Simulation summary

formula & symmetry & case & functional & remark & result & measured \\
\hline
Ni2GeSi & P21/m & (010) surface, 3.4 Å film & r2SCAN meta-GGA & - & near-Fermi-level density of states (DOS, window half-width ≈ 0.2 eV) 0.568 states/eV per atom & - \\
Ta$_{2}$NbN$_{3}$ & P-62m & - & RPBE & - & near-Fermi-level density of states (DOS, window half-width ≈ 0.2 eV) 0.042 states/eV per atom & - \\
TiPtSi$_{2}$(100) slab & Pmn2$_{1}$ & 8.1 Å thick film & DFT (PBEsol) & - & near-Fermi-level density of states (DOS, window half-width ≈ 0.2 eV) 0.479 states/eV per atom & - \\
Cu2Sb-type MnAlGe & P4/nmm & - & DFT (PBE) & - & near-Fermi-level density of states (DOS, window half-width ≈ 0.2 eV) 0.509 states/eV per atom; electron spin polarization in an energy window around E$_{F}$ -6.51 %; maximum site-projected spin moment 2.026 μ_B & ordered moment = 1.7 μB (Cu2Sb type, for Mn, M(I) site) \\
Sn & P63/mmc & (0001) surface, 23.0 Å film, hydrogen-capped & rVV10 & doubtful & near-Fermi-level density of states (DOS, window half-width ≈ 0.2 eV) 0.035 states/eV per atom & - \\
α′-Ag$_{3}$In & - & - & DFT (PBE) & doubtful & near-Fermi-level density of states (DOS, window half-width ≈ 0.2 eV) 0.316 states/eV per atom & - \\
BeGeAs2 & R3m & (11-20) surface, 5.7 Å film & PBE+rVV10L & - & near-Fermi-level density of states (DOS, window half-width ≈ 0.2 eV) 0.274 states/eV per atom & - \\
Ta5NbN6 & P-62m & (10-10) surface, 4.5 Å film & r2SCAN meta-GGA & - & near-Fermi-level density of states (DOS, window half-width ≈ 0.2 eV) 0.959 states/eV per atom & - \\
PdNiSi2 & P21/m & (001) surface, 5.9 Å film & DFT (PBE) & - & near-Fermi-level density of states (DOS, window half-width ≈ 0.2 eV) 0.544 states/eV per atom & - \\
ZrMoN$_{2}$(11-20) slab & P-6m2 & 7.3 Å thick film & DFT (PBE) & - & near-Fermi-level density of states (DOS, window half-width ≈ 0.2 eV) 0.612 states/eV per atom & - \\
LaNiBN(001) slab & P4/nmm & 22.1 Å thick film & vdW-DF2 & - & near-Fermi-level density of states (DOS, window half-width ≈ 0.2 eV) 0.490 states/eV per atom & - \\
PdNiGe$_{2}$(010) slab & Pmc2$_{1}$ & 5.9 Å thick film & DFT-LDA & - & near-Fermi-level density of states (DOS, window half-width ≈ 0.2 eV) 0.535 states/eV per atom & - \\
MgTaN$_{2}$ & - & (110)-oriented film, ~9 Å thick ({100} of the parent cubic lattice) & DFT (PBEsol) & - & near-Fermi-level density of states (DOS, window half-width ≈ 0.2 eV) 0.172 states/eV per atom & - \\
HfP(001) slab & Fm-3m & 13.1 Å thick film & DFT-LDA & - & near-Fermi-level density of states (DOS, window half-width ≈ 0.2 eV) 0.483 states/eV per atom & - \\
HfVS$_{4}$ & P2/m & - & r2SCAN+rVV10 & - & near-Fermi-level density of states (DOS, window half-width ≈ 0.2 eV) 0.341 states/eV per atom; electron spin polarization in an energy window around E$_{F}$ 89.70 %; maximum site-projected spin moment 1.243 μ_B & - \\
Zr$_{3}$CN$_{2}$(10-10) slab & P-3m1 & 11.3 Å thick film & optB88-vdW & - & near-Fermi-level density of states (DOS, window half-width ≈ 0.2 eV) 0.337 states/eV per atom & - \\
YVAs$_{4}$(100) slab & Pmn2$_{1}$ & 7.1 Å thick film & DFT-LDA & - & near-Fermi-level density of states (DOS, window half-width ≈ 0.2 eV) 0.563 states/eV per atom & - \\
Cu$_{2}$NiSn & P2$_{1}$/m & - & DFT (PBEsol) & - & near-Fermi-level density of states (DOS, window half-width ≈ 0.2 eV) 0.428 states/eV per atom & - \\
BaFe$_{2}$S$_{3}$(110) slab & Cmcm & 6.8 Å thick film & r2SCAN meta-GGA & doubtful & near-Fermi-level density of states (DOS, window half-width ≈ 0.2 eV) 0.571 states/eV per atom & - \\
CSi$_{2}$(010) slab & C2/m & 9.7 Å thick film & DFT-LDA & - & near-Fermi-level density of states (DOS, window half-width ≈ 0.2 eV) 0.232 states/eV per atom & - \\
TiGaSb & Fdd2 & (100) surface, 7.9 Å film & DFT (PBEsol) & - & near-Fermi-level density of states (DOS, window half-width ≈ 0.2 eV) 0.850 states/eV per atom & - \\
TiZrNTe2 & R3m & - & r2SCAN meta-GGA & - & near-Fermi-level density of states (DOS, window half-width ≈ 0.2 eV) 0.382 states/eV per atom & - \\
GdN & Fm-3m & (001) surface, 19.7 Å film & DFT (PBEsol) & doubtful & near-Fermi-level density of states (DOS, window half-width ≈ 0.2 eV) 0.034 states/eV per atom; electron spin polarization in an energy window around E$_{F}$ 72.64 % & - \\
ZrTi$_{2}$N$_{2}$O & I4mm & - & BLYP & - & near-Fermi-level density of states (DOS, window half-width ≈ 0.2 eV) 0.542 states/eV per atom & - \\